Simulation summary

Crystal  Symmetry  Case  Functional  Remark  Result
thermal ALD of NiSi on Ni/Si-terminated NiSi(111) from Ni(EtCp)2, then Si2Cl6, then H2  -  doses: 10 Pa for 2 s then 100 Pa for 10 s then 100 Pa for 10 s, with 5 s purges  a mean-field microkinetic model on r2SCAN+rVV10//rev-vdW-DF2 (worse than guessing on published processes)  this model missed its lab check; growth from the precursor alone may be false; the model has no sink for the precursor's carbon, so any that stays limits growth; no growth of NiSi; that may be false, as this functional puts deposition too far uphill  net Ni GPC at 100 °C 0.00 atoms/nm²; net Si GPC at 100 °C 0.00 atoms/nm²
the reaction HI* → H* + I* on Si/Ti-terminated Ti5Si3(0001)  -  -  harmonic transition-state theory on RPBE//rev-vdW-DF2  the program warned about an electronic state; the saddle is mainly another motion than the bond's breaking  log10 of the forward rate constant in s⁻¹ at 200 °C 12.1; log10 of the forward rate constant in s⁻¹ at 300 °C 12.2; log10 of the forward rate constant in s⁻¹ at 400 °C 12.3; lg(k_rev/s⁻¹) at 300 °C, site-normalised, unit coverages -15.7; base-10 logarithm of the reactive sticking coefficient at 300 °C -1.0
hexagonal HfB2  P6/mmm  scandium replacing hafnium (ScHf), element-rich limits at μi = μi(pure element) or where a vacancy formation energy reaches zero, other compounds neglected  PBEsol on r2SCAN geometries  not checked against measurements; may not be converged with the cell's size  solution energy of Sc under Hf-rich conditions, relative to bulk Sc -0.01 eV; solution energy of Sc under B-rich conditions, relative to bulk Sc -3.25 eV
carbon substituting for oxygen together with added hydrogen near the amorphous HfO2/amorphous In2O3 interface  -  a-In2O3 side of interface 1, d = 2.3 Å  TASK  one site in one model; one charge is only metastable; the glass itself may hold the carrier; the passivant doesn't stay bonded at the defect; a nearby site is lower; a lower state of another sort isn't counted; includes a wider rearrangement of the stack; an unsure charge correction; its depth differs with its charge; the same calculation in HSE06 missed its lab check  trap energy ET − EV for the +7/+5 transition, with respect to the a-In2O3 valence band 2.16 eV
InGaZnO4 in the amorphous state  -  O atom (bonded to 1 Ga and 2 Zn; 2.63 Å from the defect) at an O vacancy with one H 2.1 Å away (charge -1; as H on metal; the missing O was bonded to 1 Ga and 2 Zn; the metals nearest to the vacant site are Zn at 1.4 Å, Ga at 1.6 Å, Zn at 2.8 Å, Zn at 3.4 Å and Zn at 3.6 Å)  r2SCAN  not checked against measurements; a learned potential made the glass; metals trap two of the electrons, and in HSE06 such forms are almost never as stable as charge +1; without the cell's charged background, about 0.2 eV higher per unit of positive charge; with the core hole its sign may differ  ΔEB(O 1s, initial state) with respect to the pristine-film O average -0.33 eV; O 1s BE shift (initial state only, same atom, defective minus pristine) -0.15 eV
gas-phase conversion of Al(CH3)Cl2 to AlCl3 via protonolysis by HCl with release of CH4  -  -  transition-state theory with Eckart tunneling on ωB97M-V//ωB97X-D3(BJ)  this method missed its lab check on rates  log10 of the fraction of collisions leading to reaction at 100 °C (high-pressure limit) -6.6; log10 of the fraction of collisions leading to reaction at 200 °C (high-pressure limit) -6.1; log10 of the fraction of collisions leading to reaction at 300 °C (high-pressure limit) -5.8; log10 of the fraction of collisions leading to reaction at 400 °C (high-pressure limit) -5.5
Si–Si bond cleavage in the silicon cluster model SiH(OH)2-SiH3 by OH⁻ in the presence of N(CH3)4⁺ in aqueous solution  -  3 more waters included explicitly, 1 mol dm⁻³ etchant with its components already associated, proceeds associatively  ωB97M-V/C-PCM//B3LYP-D4  this method missed its lab check; no saddle was found, so a constrained structure stands in for it  G(TS1) − G(separated reactants) for Si–O formation at 25 °C 16.1 kJ/mol
Ti_4 on clean rutile TiO2(110)  -  minimum-energy piled-up or vertical arrangement  r2SCAN+rVV10  depends on the slab's thickness  min. d(Ti–Ti), intracluster 2.61 Å; min. distance to a surface oxygen atom 1.90 Å; Bader net charge on the supported cluster (positive = electron-deficient) 3.59 e; μ_spin(cluster), Hirshfeld 2.7 μB; cluster adhesion energy referenced to the unrelaxed gas-phase cluster in its supported shape (positive means bound) 11.92 eV
orthorhombic-phase Hf0.5Zr0.5O2 with TiN(111) top and bottom electrodes and 5.6 O atoms added per nm²  -  added F atom (bonded to 5 Ti at 2.06 to 2.52 Å; 1.6 Å into the electrode from the electrode's outer plane that the polarization points towards) at interstitial F (1.6 Å into the electrode from the electrode's outer plane that the polarization points towards) in a stack  PBEsol ΔSCF on r2SCAN geometries  atoms' shifts narrowly missed their lab check; one small model of the interface; the oxide has a head-to-head domain wall; includes a wider rearrangement of the stack; atoms move off their sites; the defect has rebonded away from its first site  F 1s core-electron binding energy (CEBE) from the Fermi level, with one-line calibration to experiment 686.01 eV
supported Sb_5 cluster on SiC(0001) (4H polytype, one terminal H on every top Si site)  -  lowest in energy among the flat-lying isomers  r2SCAN+rVV10  -  min. d(Sb–Sb), intracluster 2.67 Å; min. distance to a surface hydrogen atom 3.07 Å; Bader net charge on the supported cluster (positive = electron-deficient) 0.05 e; μ_spin(cluster), Hirshfeld 0.9 μB; cluster adhesion energy referenced to the unrelaxed gas-phase cluster in its supported shape (positive means bound) 0.61 eV
TS1 in water for the HF2⁻ ion breaking the Si-C linkage of Si(CH3)(OH)2-CH3 (cluster model for a low-k organosilicate dielectric)  -  3 further explicit waters, etchant at 1 mol/L, associative path; at this point: Si-F forms  ωB97M-V/SMD//B3LYP-D4  -  Si–C(leaving group) Wiberg bond index 0.81; IAO-derived charge of the silicon center 1.70 e; IAO charge on the leaving C -0.91 e; WBI(Si–F, forming) 0.20
2H-MoS2 (space group P63/mmc) with Br replacing 2.08% of the S atoms (7.7×10²⁰ cm⁻³)  -  bulk layered material, dopants in the neutral charge state, periodically repeated, pristine-host r2SCAN+rVV10 cell, 3m point symmetry at the dopant site, without SOC  LAK on r2SCAN+rVV10 geometries  not checked against measurements; another form is close in energy, and other methods may prefer it  magnetic moment per impurity atom 0.99 μB; local magnetic moment of Br 0.04 μB; magnetic moment on the nearest neighbors of Br 0.91 μB
amorphous In-Ga-Zn oxide (In:Ga:Zn = 5:1:6)  -  H atom (neighbours In at 1.82 Å (which has 4 O), Zn at 2.17 Å (4 O), In at 2.42 Å (5 O); nearest O at 2.40 and 2.55 Å) at an O vacancy with one H 2.4 Å away (charge -1; as H on metal; the missing O was bonded to 1 In and 2 Zn; the metals nearest to the vacant site are Zn at 1.5 Å, Zn at 1.6 Å, In at 2.4 Å, Zn at 2.8 Å and Zn at 2.9 Å)  r2SCAN  such values missed their lab check, which had only other elements; a learned potential made the glass; it may ionize in a larger cell; metals trap two of the electrons, and in HSE06 such forms are almost never as stable as charge +1  ²H quadrupole coupling constant C_Q 0.039 MHz; η (EFG) 0.04
monoclinic ZrO2  -  iridium replacing zirconium (IrZr), total spin moment of 1 μB in the -4 charge state and 0 μB in the -5 charge state  HISS  it has rearranged away from the named sites; one charge is never the lowest (negative U); such barriers missed their lab check, and real ones can be far lower  Eb,n (classical, CC diagram, q = -4 before capture) 0.00 eV; electron capture barrier from Marcus theory (initial charge state -4) 0.01 eV
amorphous oxide with a metal composition of In:Ga:Zn = 4:1:1  -  In atom (bonded to 4 O; to 5 O without the defect; 2.48 Å from the defect) at an O vacancy holding two H (charge +2; as one H on metal and a hydroxyl; the missing O was bonded to 4 In; nearest metals In at 2.1 Å, In at 2.3 Å, In at 2.5 Å, In at 2.6 Å and Ga at 3.3 Å)  LAK on r2SCAN geometries  such values missed their lab check, which had only other elements; a learned potential made the glass  ¹¹⁵In C_Q -271 MHz
O-site N near the a-Al2O3/a-InGaZn4O7 interface  -  z = 0.8 Å into a-Al2O3 (z = 0 at interface 1), bonding neighbors: 2 Al, 1 Zn  HSE06  one site in one model; this method missed its lab check  Fermi-contact term A_iso for N-14, atom of highest spin density, q = 0 26.0 MHz
pre-reaction complex for the gas-phase abstraction reaction Nb(CH3O)5 + Cl → Nb(CH3O)4(HCHO) + HCl  -  doublet spin state  PW6B95-D3(BJ)//ωB97X-D3(BJ)  not checked against measurements  ΔH(298 K) relative to separated reactants -95.2 kJ/mol
amorphous ternary oxide containing gallium and zinc in a mole ratio of 2 to 1  -  O atom (bonded to 3 Ga; 2.53 Å from the defect) at an O vacancy holding two H (charge 0; as two H on metals; the missing O was bonded to 3 Ga; nearest metals Ga at 1.8 Å, Ga at 2.1 Å, Ga at 2.2 Å, Zn at 3.4 Å and Ga at 3.5 Å)  r2SCAN  not checked against measurements; a learned potential made the glass; with the core hole its sign may differ  ΔEB(O 1s, initial state) with respect to the pristine-film O average 0.70 eV; O 1s BE shift (initial state only, same atom, defective minus pristine) -0.04 eV
hydroxylated bixbyite In2O3(111) with 3.4 bridging OH/nm²  -  reaction O-H* + O-GaEt2* → (O)2GaEt* + C2H6 (later ligand exchange; following O-H* + GaEt3 → O-GaEt2* + C2H6; the grafted Ga is bonded to one O and one OH of the surface), surface cell area 1.78 nm²  RPBE//r2SCAN+rVV10  not checked against measurements  overall reaction energy, products separated -0.07 eV; reaction energy to separated products at the most favorable site found -0.42 eV; ΔE_rxn (adsorbed products, before desorption) 0.09 eV; desorption energy of the volatile product -0.16 eV
Mo2C  Pbcn  Cl trapped at a vacancy of C, Cl next to 6 Mo, including the vacancy's formation, Cl taken from HCl with release of H2, removed C referred to the pure element  PBEsol on rescaled r2SCAN geometries  not checked against measurements  heat of solution without zero-point correction 5.15 eV; solution energy E_sol with r²SCAN ZPE 5.16 eV
gas-phase dissociative electron attachment e⁻ + TeCl(NHtBu) → Te(NHtBu) + Cl⁻  -  -  ωB97M-V//ωB97X-D3(BJ)  not checked against measurements  thermochemical onset at 0 K -0.83 eV
amorphous In-Zn oxide (In:Zn = 1:3)  -  O atom (bonded to 1 In and 3 Zn; to 2 In and 2 Zn without the defect; 3.70 Å from the defect) at an O vacancy holding one H (charge -1; as H on metal; the missing O was bonded to 1 In and 3 Zn; nearest metals Zn at 1.9 Å, Zn at 2.1 Å, Zn at 2.1 Å, In at 2.2 Å and Zn at 3.1 Å)  r2SCAN  such values missed their lab check; a learned potential made the glass; it may ionize in a larger cell; metals trap two of the electrons, and in HSE06 such forms are almost never as stable as charge +1  ¹⁷O quadrupolar coupling constant C_Q 3.64 MHz; η (EFG) 0.68
reaction Hf(N(CH3)2)3Cp(NH)* → Hf(N(CH3)2)3(Cp)* + NH* on Hf/N-terminated HfN(100)  -  -  rev-vdW-DF2  this method puts whole depositions too far uphill  reaction energy E_rxn, non-interacting separate adsorbates 2.07 eV
H_i near the HfO2/InAs(001) interface with In termination  -  4.7 Å into the amorphous HfO2 from interface 2, the lower cation-terminated (001) face of InAs against HfO2, bonded to 1 O at charge +1, bonded to 2 Hf at charge -1  TASK  one site in one model; the same calculation in HSE06 missed its lab check  effective electron correlation energy, U_eff, of the defect in charge state 0 -3.97 eV